According to r²SCAN+rVV10, Cs2AuF5 in P4/mmm has a ΔE_f of -2.17 eV/atom.
At the DFT (r2SCAN) level, La3Ni2O7 in Cmcm shows a density of 7.12 g/cc.
According to HSEsol, B1 BaO has a ΔE_f of -2.64 eV/atom. Experimentally, it has a formation enthalpy of -133.4 kcal/mol (rock-salt, 298 K).
According to HSE06+D3, TaBS in P-3m1 has a density of 9.39 g/cc.
At the DFT (r2SCAN) level, PbHfF6 in P21/m shows a mean atomic volume of 13.6 Å3/atom.
According to DFT (r2SCAN), LaRh2Cu2B in Cmm2 has a net magnetic moment μ of 0.00 μB/atom.
According to DFT-PBE, LiCa in Cmcm has a mean atomic volume of 32.0 Å3/atom.
At the DFT (r2SCAN) level, MgVO(PO4) in C2/c shows a density of 3.53 g/cc, a signed distance to the hull of all other phases (positive above) of 19 meV atom⁻¹ and a cohesive energy E_c of 5.71 eV/atom.
At the hybrid DFT (HSE06) level, Ba4As2O in I4mm shows a ΔE_f of -1.65 eV/atom.
According to DFT (r2SCAN), shandite-type Ni3Pb2Se2 has a ΔE_f of -0.27 eV/atom.
According to hybrid DFT (HSE06), LuAgSe2 in R-3m has a theoretical direct gap E_g^dir of 3.15 eV.
At the DFT (r2SCAN) level, Ti3Ta2N6 in C2/m shows a net magnetic moment μ of 0.00 μB/atom.